Simulation summary

NiPd5 (space group P-62m)
functional: DFT-r2SCAN
remark: doubtful: two programs disagree under PBEsol
total magnetic moment per atom: 0.5 μB/atom

Ni2SnSb (space group P-6m2)
functional: HISS+SOC
calculated electronic band gap: 0.0 eV

TiAg2 (space group P4/nmm)
functional: PET-OMat-S (machine-learned potential)
K0: 93 GPa

V6PtCd (space group Pm-3), with the lattice vectors of V6PtIn
functional: MS-PBEl
remark: doubtful: the average over energy may be far from the value at the Fermi level itself, and can even change the other way
DOS within ~0.2 eV of EF: 1.251 states/eV per atom

trigonal BaSi2 (space group P-3m1), -1.6% uniaxial strain along [11-20]
functional: r2SCAN+SOC
DOS within ~0.2 eV of EF: 0.281 states/eV per atom
mean magnitude of the group velocity on the Fermi surface: 5.717 10⁵ m/s
strain energy: 1.979 meV per atom
uniaxial normal stress (compression negative): -1.589 GPa

CuPb2As3 (space group Cc)
functional: DFT-PBEsol
remark: without LO-TO splitting
top zone-centre optical mode: 246 cm-1

HfVGe2 (space group Imm2)
functional: r2SCAN+SOC
DOS within ~0.2 eV of EF: 0.772 states/eV per atom
mean magnitude of the group velocity on the Fermi surface: 2.336 10⁵ m/s

BeCd3S2Se2 (space group R3m)
functional: DFT-r2SCAN
formation energy from the elements: -0.8 eV atom⁻¹

Na2RbPS4 (space group I-42m)
functional: SOGGA
formation energy from the elements: -0.9 eV atom⁻¹

Cd5HgZn2Te8 (space group P3m1)
functional: DFT-r2SCAN
formation energy from the elements: -0.5 eV atom⁻¹

Y4Au3Li (space group P4/mmm)
functional: AM05
DOS within ~0.2 eV of EF: 0.694 states/eV per atom

SrPt2Cd3 (space group P6/mmm)
functional: DFT-HSE06
V/N: 22 Å³ per atom